Computed values

a-Ga-Zn-O (cation ratio Ga:Zn = 1:1), O atom (bonded to 3 Ga; 2.71 Å from the defect) at an O vacancy (charge 0; the missing O was bonded to 3 Ga; nearest metals Ga at 1.5 Å, Ga at 1.7 Å, Ga at 2.7 Å, Zn at 3.1 Å and Zn at 3.2 Å) / HSE06 on r²SCAN geometries (remark: such values missed their lab check; a learned potential made the glass) / ¹⁷O QCC (C_Q): 4.80 MHz
reaction CCC* → C2* + C* on Si-terminated TiSi(210) (axes b < c < a) / optB88-vdW//rev-vdW-DF2 (remark: not checked against measurements; the surface itself rearranges) / reaction energy for separately adsorbed reactants and products: 0.73 eV
transition structure for W(OH)F₄I formation by gas-phase addition of HI to WOF₄, singlet-state reaction / ωB97X-D3(BJ) / absolute frequency of the imaginary mode: 1128 cm⁻¹ / total Hirshfeld charge of the reactant 1 fragment: -0.14 e
the gas-phase reaction IrCp(C4H6) → Ir(C4H6) + Cp, C4H6: butadiene / r²SCAN-D4//PBE0-D3(BJ) (remark: not checked against measurements) / enthalpy of bond dissociation at 298 K: 497.9 kJ/mol